## orthorhombic Li4CuNBrCl (Imm2), +1% biaxial (010) strain at constant perpendicular cell length
DFT-r2SCAN results
nearest-neighbor distance averaged over all atoms: 2.109 angstrom
shortest Li–neighbor distance in the first coordination shell: 1.981 angstrom
maximum first-shell Li–neighbour separation r_max: 1.998 angstrom

## LaYSiSe (R3m)
DFT-r2SCAN results
remark: doubtful
intrinsic resistivity at 300 K: 60.5 uOhm cm